Computed values

* orthorhombic ordered Sn0.25Si0.25Ge0.5 [Pmm2]: HSE06 hybrid DFT theoretical largest energy gap near the Fermi level 0.333 eV, theoretical gap between the highest occupied and lowest unoccupied levels 0.333 eV